Calculated properties

tetragonal MoSi2 (space group I4/mmm), freestanding 0.78-nm-thick (001)-oriented thin film, 6-atomic-layer slab, both surfaces Si-terminated, unrelaxed spacing of 1.29 Å to the subsurface Mo layer, ordered O adlayer (9.7 atoms/nm²) on the top surface, T = 300 K, transport along [110]; PBEsol on rescaled r²SCAN geometries (remark: not checked against measurements; partly reconstructed from the ideal cut); ballistic conductance per width (Fermi level shifted by -0.2 eV): 4.29 G₀/nm; ballistic conductance per width (Fermi level shifted by -0.1 eV): 3.62 G₀/nm; ballistic conductance per width (Fermi level shifted by +0.1 eV): 3.28 G₀/nm; ballistic conductance per width (Fermi level shifted by +0.2 eV): 4.77 G₀/nm
hexagonal Ru (space group P6_3/mmc), freestanding 0.7-nm-thick (10-10)-oriented thin film, 6-atomic-layer film at 300 K, current flow parallel to [0001], two Ru-terminated surfaces with a first interlayer distance of 0.78 Å as cleaved, 8.7 Cl adatoms per nm² in an ordered array on the upper one; r2SCAN meta-GGA (remark: not checked against measurements; magnetic here, unlike the bulk, perhaps spuriously; functionals differ widely on its moments; the adsorbed atoms are so close that they probably repel and overlap); ballistic conductance per width: 8.26 G₀/nm; ballistic conductance per cross-sectional area: 0.910 ×10¹⁵ S/m²; ratio to the bulk's ballistic conductance per area: 0.541; ratio to the bulk's conductivity (at the same constant relaxation time): 0.271; share of the ballistic conductance in the majority spin channel: 49 %; ratio to the clean film's ballistic conductance (along the same crystal direction): 0.803
NiAl (space group Pm-3m), free-standing 1.07 nm thick (111) film, 13 atomic layers, both faces Al-terminated, with 7.1 F atoms/nm² adsorbed in an ordered layer on the top face, 300 K, current along [1-21]; RPBE on rescaled r²SCAN geometries (remark: not checked against measurements); ballistic conductance per width (Fermi level shifted by -0.2 eV): 10.5 G₀/nm; ballistic conductance per width (Fermi level shifted by -0.1 eV): 9.28 G₀/nm; ballistic conductance per width (Fermi level shifted by +0.1 eV): 10.1 G₀/nm; ballistic conductance per width (Fermi level shifted by +0.2 eV): 9.73 G₀/nm
Al3Sc (space group Pm-3m), free-standing 1.18 nm thick (111) film, 5 atomic layers, with 3.5 F atoms/nm² adsorbed in an ordered layer on the top face, 300 K, current along [1-21]; RPBE on rescaled r²SCAN geometries (remark: not checked against measurements); ballistic conductance per width: 4.49 G₀/nm; ballistic conductance per cross-sectional area: 0.291 ×10¹⁵ S/m²; ratio to the bulk's ballistic conductance per area: 0.524; ratio to the bulk's conductivity (at the same constant relaxation time): 0.215; ratio to the clean film's ballistic conductance (along the same crystal direction): 0.853
cubic NiSi2 (space group Fm-3m), freestanding 1.24-nm-thick (111)-oriented thin film, 12-atomic-layer slab, both surfaces Si-terminated, unrelaxed spacing of 0.78 Å to the subsurface Ni layer, ordered H adlayer (8 atoms/nm²) on the top surface, T = 300 K, transport along [1-21]; RPBE on rescaled r²SCAN geometries (remark: not checked against measurements); ballistic conductance per width (Fermi level shifted by -0.2 eV): 8.23 G₀/nm; ballistic conductance per width (Fermi level shifted by -0.1 eV): 7.83 G₀/nm; ballistic conductance per width (Fermi level shifted by +0.1 eV): 8.67 G₀/nm; ballistic conductance per width (Fermi level shifted by +0.2 eV): 8.96 G₀/nm
cubic Rh (space group Fm-3m), freestanding 0.19-nm-thick (100)-oriented thin film, conduction along [011] at 300 K, thickness of 1 atomic plane; PBEsol on rescaled r²SCAN geometries (remark: not checked against measurements); ballistic conductance per width (Fermi level shifted by -0.2 eV): 7.24 G₀/nm; ballistic conductance per width (Fermi level shifted by -0.1 eV): 6.87 G₀/nm; ballistic conductance per width (Fermi level shifted by +0.1 eV): 6.67 G₀/nm; ballistic conductance per width (Fermi level shifted by +0.2 eV): 6.44 G₀/nm
cubic W (space group Im-3m), freestanding 4.04-nm-thick (110)-oriented thin film, d = 18 ML, current parallel to [001], T = 300 K; RPBE on rescaled r²SCAN geometries (remark: not checked against measurements); ballistic conductance per width: 49.3 G₀/nm; ballistic conductance per cross-sectional area: 0.938 ×10¹⁵ S/m²; ratio to the bulk's ballistic conductance per area: 1.04; ratio to the bulk's conductivity (at the same constant relaxation time): 0.944
PtAl (space group P213), free-standing 0.73 nm thick (100) film, 6 atomic layers, both faces Al/Pt-terminated and cut 0.92 Å above the next Al/Pt layer, 300 K, current along the more conductive in-plane <100> axis; PBEsol + non-self-consistent spin-orbit coupling on rescaled r²SCAN geometries (remark: not checked against measurements); ballistic conductance per width (Fermi level shifted by -0.2 eV): 4.56 G₀/nm; ballistic conductance per width (Fermi level shifted by -0.1 eV): 4.60 G₀/nm; ballistic conductance per width (Fermi level shifted by +0.1 eV): 3.95 G₀/nm; ballistic conductance per width (Fermi level shifted by +0.2 eV): 3.61 G₀/nm
cubic RhAl (space group Pm-3m), freestanding 0.63-nm-thick (110)-oriented thin film, 3 layers of atoms, upper face decorated with ordered nitrogen adatoms (8 nm⁻²), J ∥ [001], T = 300 K; PBEsol on rescaled r²SCAN geometries (remark: not checked against measurements; functionals differ widely on its moments); ballistic conductance per width: 7.11 G₀/nm; ballistic conductance per cross-sectional area: 0.873 ×10¹⁵ S/m²; ratio to the bulk's ballistic conductance per area: 1.81; ratio to the bulk's conductivity (at the same constant relaxation time): 1.11; ratio to the clean film's ballistic conductance (along the same crystal direction): 1.03
tetragonal CuAl2 (space group I4/mcm), freestanding 1.84-nm-thick (110)-oriented thin film, atomic layers: 17, termination: Al on both faces, as-cut spacing to next Al layer: 1.35 Å, temperature: 300 K, transport direction: [1-1-1]; r2SCAN meta-GGA (remark: not checked against measurements); ballistic conductance per width (Fermi level shifted by -0.2 eV): 19.6 G₀/nm; ballistic conductance per width (Fermi level shifted by -0.1 eV): 18.7 G₀/nm; ballistic conductance per width (Fermi level shifted by +0.1 eV): 17.8 G₀/nm; ballistic conductance per width (Fermi level shifted by +0.2 eV): 17.1 G₀/nm
orthorhombic NiSi (space group Pnma), freestanding 3.06-nm-thick (001)-oriented thin film, 44 atomic layers thick, terminated on each side by Si 0.59 Å above the next Ni plane before relaxation, current in the [100] direction at 300 K; PBEsol on rescaled r²SCAN geometries (remark: not checked against measurements; a slightly lower magnetic state may exist); ballistic conductance per width (Fermi level shifted by -0.2 eV): 19.2 G₀/nm; ballistic conductance per width (Fermi level shifted by -0.1 eV): 20.9 G₀/nm; ballistic conductance per width (Fermi level shifted by +0.1 eV): 22.1 G₀/nm; ballistic conductance per width (Fermi level shifted by +0.2 eV): 24.9 G₀/nm
hexagonal MoP (space group P-6m2), freestanding 1.12-nm-thick (10-10)-oriented thin film, thickness: 8 atomic layers, non-equivalent faces, top termination: P, top-side adsorbate: F (ordered, 9.7 atoms/nm²), T = 300 K, J ∥ [0001]; PBEsol + non-self-consistent spin-orbit coupling on rescaled r²SCAN geometries (remark: not checked against measurements); ballistic conductance per width: 7.58 G₀/nm; ballistic conductance per cross-sectional area: 0.527 ×10¹⁵ S/m²; ratio to the bulk's ballistic conductance per area: 0.696; ratio to the bulk's conductivity (at the same constant relaxation time): 0.409; ratio to the clean film's ballistic conductance (along the same crystal direction): 0.884
cubic Cu (space group Fm-3m), freestanding 0.72-nm-thick (100)-oriented thin film, 4 layers of atoms, upper face decorated with ordered fluorine adatoms (7.8 nm⁻²), J ∥ [011], T = 300 K; RPBE on rescaled r²SCAN geometries (remark: not checked against measurements); ballistic conductance per width: 5.58 G₀/nm; ballistic conductance per cross-sectional area: 0.589 ×10¹⁵ S/m²; ratio to the bulk's ballistic conductance per area: 0.526; ratio to the bulk's conductivity (at the same constant relaxation time): 0.368; ratio to the clean film's ballistic conductance (along the same crystal direction): 0.522
RhSi (space group Pnma), free-standing 0.32 nm thick (001) film, 4 atomic layers, both faces Si-terminated and cut 0.93 Å above the next Rh layer, 300 K, current along [010]; r2SCAN meta-GGA (remark: not checked against measurements; the relaxation wasn't fully converged; magnetic here, unlike the bulk, perhaps spuriously; functionals differ widely on its moments); ballistic conductance per width: 2.92 G₀/nm; ballistic conductance per cross-sectional area: 0.710 ×10¹⁵ S/m²; ratio to the bulk's ballistic conductance per area: 1.88; ratio to the bulk's conductivity (at the same constant relaxation time): 1.48; share of the ballistic conductance in the majority spin channel: 50 %
tetragonal TaP (space group I4_1md), freestanding 1.71-nm-thick (001)-oriented thin film, 12 atomic planes, different top and bottom terminations (top: Ta), 300 K, current flow in the better-conducting in-plane ⟨100⟩ direction; PBEsol + non-self-consistent spin-orbit coupling on rescaled r²SCAN geometries (remark: not checked against measurements; functionals differ widely on its moments); ballistic conductance per width: 10.2 G₀/nm; ballistic conductance per cross-sectional area: 0.467 ×10¹⁵ S/m²; ratio to the bulk's ballistic conductance per area: 13.1; ratio to the bulk's conductivity (at the same constant relaxation time): 10.7
cubic Ir (space group Fm-3m), freestanding 1.16-nm-thick (100)-oriented thin film, 6 layers of atoms, upper face decorated with ordered hydrogen adatoms (6.7 nm⁻²), J ∥ [011], T = 300 K; r2SCAN meta-GGA (remark: not checked against measurements); ballistic conductance per width (Fermi level shifted by -0.2 eV): 20.7 G₀/nm; ballistic conductance per width (Fermi level shifted by -0.1 eV): 19.6 G₀/nm; ballistic conductance per width (Fermi level shifted by +0.1 eV): 19.3 G₀/nm; ballistic conductance per width (Fermi level shifted by +0.2 eV): 19.3 G₀/nm
orthorhombic TiSi (space group Pnma), freestanding 0.18-nm-thick (010)-oriented thin film, conduction along [001] at 300 K, thickness of 1 atomic plane; RPBE on rescaled r²SCAN geometries (remark: not checked against measurements; partly reconstructed from the ideal cut; functionals differ widely on its moments; gapped, so only thermal carriers conduct and the value is very unsure); ballistic conductance per width: 0.0780 G₀/nm; ballistic conductance per cross-sectional area: 0.0330 ×10¹⁵ S/m²; ratio to the bulk's ballistic conductance per area: 0.140; ratio to the bulk's conductivity (at the same constant relaxation time): 0.0782
cubic Mo (space group Im-3m), freestanding 1.1-nm-thick (100)-oriented thin film, d = 7 ML, current parallel to [011], T = 300 K; PBEsol + non-self-consistent spin-orbit coupling on rescaled r²SCAN geometries (remark: not checked against measurements; functionals differ widely on its moments); ballistic conductance per width: 13.9 G₀/nm; ballistic conductance per cross-sectional area: 0.987 ×10¹⁵ S/m²; ratio to the bulk's ballistic conductance per area: 0.807; ratio to the bulk's conductivity (at the same constant relaxation time): 0.394
cubic TiN (space group Fm-3m), freestanding 1.06-nm-thick (100)-oriented thin film, d = 5 ML, current parallel to [001], T = 300 K; r2SCAN meta-GGA (remark: not checked against measurements); ballistic conductance per width (Fermi level shifted by -0.2 eV): 15.2 G₀/nm; ballistic conductance per width (Fermi level shifted by -0.1 eV): 15.7 G₀/nm; ballistic conductance per width (Fermi level shifted by +0.1 eV): 16.4 G₀/nm; ballistic conductance per width (Fermi level shifted by +0.2 eV): 16.3 G₀/nm
Al (space group Fm-3m), free-standing 1.15 nm thick (111) film, 5 atomic layers, with 7.3 O atoms/nm² adsorbed in an ordered layer on the top face, 300 K, current along [10-1]; PBEsol on rescaled r²SCAN geometries (remark: not checked against measurements); ballistic conductance per width: 12.9 G₀/nm; ballistic conductance per cross-sectional area: 0.864 ×10¹⁵ S/m²; ratio to the bulk's ballistic conductance per area: 0.594; ratio to the bulk's conductivity (at the same constant relaxation time): 0.345; ratio to the clean film's ballistic conductance (along the same crystal direction): 0.630
orthorhombic TiSi2 (space group Fddd), freestanding 1.07-nm-thick (001)-oriented thin film, a < b < c setting, 5 atomic layers thick, ordered F adlayer on the top surface at 5.1 atoms/nm², T = 300 K, transport along [100]; r2SCAN meta-GGA (remark: not checked against measurements); ballistic conductance per width (Fermi level shifted by -0.2 eV): 6.72 G₀/nm; ballistic conductance per width (Fermi level shifted by -0.1 eV): 5.69 G₀/nm; ballistic conductance per width (Fermi level shifted by +0.1 eV): 5.63 G₀/nm; ballistic conductance per width (Fermi level shifted by +0.2 eV): 6.65 G₀/nm
cubic IrAl (space group Pm-3m), freestanding 0.64-nm-thick (110)-oriented thin film, 3 layers of atoms, upper face decorated with ordered hydrogen adatoms (7.9 nm⁻²), J ∥ [001], T = 300 K; PBEsol + non-self-consistent spin-orbit coupling on rescaled r²SCAN geometries (remark: not checked against measurements); ballistic conductance per width (Fermi level shifted by -0.2 eV): 7.29 G₀/nm; ballistic conductance per width (Fermi level shifted by -0.1 eV): 7.87 G₀/nm; ballistic conductance per width (Fermi level shifted by +0.1 eV): 6.63 G₀/nm; ballistic conductance per width (Fermi level shifted by +0.2 eV): 6.05 G₀/nm
cubic Nb (space group Im-3m), freestanding 3.05-nm-thick (110)-oriented thin film, d = 13 ML, current parallel to [1-1-1], T = 300 K; r2SCAN meta-GGA (remark: not checked against measurements); ballistic conductance per width: 58.3 G₀/nm; ballistic conductance per cross-sectional area: 1.48 ×10¹⁵ S/m²; ratio to the bulk's ballistic conductance per area: 0.801; ratio to the bulk's conductivity (at the same constant relaxation time): 0.666
cubic CoSi (space group P2_13), freestanding 0.62-nm-thick (110)-oriented thin film, 12 layers of atoms, both sides ending in Si and cut 0.58 Å out from the next Co/Si plane, temperature 300 K, conduction along [001]; r2SCAN meta-GGA (remark: not checked against measurements; magnetic here, unlike the bulk, perhaps spuriously; functionals differ widely on its moments); ballistic conductance per width (Fermi level shifted by -0.2 eV): 1.68 G₀/nm; ballistic conductance per width (Fermi level shifted by -0.1 eV): 1.69 G₀/nm; ballistic conductance per width (Fermi level shifted by +0.1 eV): 1.83 G₀/nm; ballistic conductance per width (Fermi level shifted by +0.2 eV): 2.28 G₀/nm